[r2SCAN+rVV10] C12H9ClMnN8 in No. 2: electron DOS mass mde = 7.2 m₀, NC (300 K) = 4.8e+20 cm⁻³, separation between the lowest conduction band and the next one of the same spin = 0.05 eV, hole DOS effective mass = 14 m₀, effective density of states at the valence band edge at 300 K = 1.3e+21 cm⁻³, energy separation to the next valence band of the same spin = 0.23 eV